{"compound": "Hf5CN4", "space_group": "R-3m, #166", "system": "neutral N vacancy (VN) (site 1 of 2), 30 atoms per supercell", "method": "LDA", "density of electronic states g(E) within roughly 0.4 eV on either side of the Fermi level [states/eV per atom]": 0.267}
{"compound": "KCuTiN2", "space_group": "P-4m2, #115", "system": "substitutional Sr on the K site (SrK), 16.7% Sr doping", "method": "PBEsol", "a-axis length [angstrom]": 3.557, "lattice parameter c [angstrom]": 6.026, "average nearest-neighbor distance at the 6-coordinate dopant site [angstrom]": 2.758, "ΔV_atom/V_atom [%]": -1.388}
{"compound": "ordered Mg0.5Hg0.5S", "space_group": "P-4m2, #115", "method": "LDA", "effective mass of electrons [m₀]": 0.13}
{"compound": "Y2AlSi2", "space_group": "C2/m, #12", "system": "substitutional As on the Si site (AsSi), substitution level 1/14", "method": "PBE", "density of electronic states g(E) within roughly 0.4 eV on either side of the Fermi level [states/eV per atom]": 0.402}
{"compound": "HgTe", "space_group": "F-43m, #216", "system": "(110) face, film 4.7 angstroms in thickness", "method": "HSE06", "IP [eV]": 5.53, "measured": "HgTe (F-43m): ionisation energy = 5.5 eV (photoelectric threshold)"}
{"compound": "PtPdSi2", "space_group": "Pmn2_1, #31", "system": "(100) face, film 7.1 angstroms in thickness", "method": "LDA", "work function Φ [eV]": 5.04}
{"compound": "BiInSe2Te", "space_group": "R3m, #160", "system": "nanosheet, 3-layer slab", "method": "PBE+D3(BJ)", "mean NN distance [angstrom]": 2.851, "thickness between the outermost atoms [angstrom]": 25.99, "average interlayer spacing [angstrom]": 9.506}
{"compound": "C40 TaSi2", "system": "(0001) face, film 10.9 angstroms in thickness", "method": "PBEsol", "surface energy σ [J/m2]": 2.63}
{"compound": "hexagonal Ge2Sb2Te5", "space_group": "P-3m1", "system": "Hf substituting for Sb, 1 in 8", "method": "optB88-vdW", "remark": "doubtful: it includes the strain energy of another functional's geometry", "energy of substitution [eV]": -1.48}
{"compound": "ordered Ba0.2Sr0.8O", "space_group": "Immm, #71", "system": "neutral O vacancy (VO) (site 3 of 3), 30-atom cell, chemical potentials of the pure elements", "method": "LDA", "remark": "doubtful: it includes the strain energy of another functional's geometry", "formation energy [eV]": 6.81}
{"compound": "monoclinic CoSb2", "space_group": "P2_1/c, #14", "system": "(001) face, film 5.8 angstroms in thickness", "method": "PBEsol", "surface energy σ [J/m2]": 0.90}
{"compound": "NiAs2", "space_group": "Fm-3m, #225", "method": "PBEsol", "a-axis length [angstrom]": 5.782, "calculated density [g/cm3]": 7.167, "mean NN distance [angstrom]": 2.504, "shortest nearest-neighbor distance [angstrom]": 2.504, "measured": "NiAs2 (rammelsbergite, Pnnm): density = 7.1 g/cm³ (specific gravity of natural mineral, ±0.1)"}